Calculated properties

AlGeP (space group P3m1) by PBEsol+SOC => conduction-band effective mass 0.34 m0
tetragonal CdHg4S2Se3 (space group #119) by TASK (remark: doubtful: the gap is so narrow that the bands may be inverted) => conduction-band effective mass 0.03 m0
orthorhombic GeN4Sn2 (space group #74) by v2-sregTM => conduction-band effective mass 0.12 m0
orthorhombic HfO8Sr4Ti (space group #65) by PBEsol (remark: doubtful) => conduction-band effective mass 0.63 m0
monoclinic P2PdS6 (space group #5), nanosheet, 1-layer slab by HSE06+D3 => conduction-band effective mass 0.99 m0
hexagonal Se2Zr (space group #186) by r²SCAN+rVV10 => conduction-band effective mass 0.60 m0
wolframite-type GaNbO4 by r2SCAN => conduction-band effective mass 1.08 m0
monoclinic O9Pb3SnTi2 (space group #8) by r2SCAN (remark: doubtful) => conduction-band effective mass 1.49 m0
B20 RuSi by PBEsol (remark: doubtful: the gap is so narrow that the bands may be inverted) => conduction-band effective mass 0.93 m0
monoclinic Ba2Pb3SnTe6 (space group #8) by PBEsol => conduction-band effective mass 0.17 m0
Hf3Zr2S2Se8 (space group Cm), sheet, 1 layer by r²SCAN+rVV10 (remark: doubtful) => conduction-band effective mass 0.39 m0
tetragonal Cu2MoSe4 (space group #121), nanosheet, 2 layers thick by r²SCAN+rVV10 => conduction-band effective mass 0.96 m0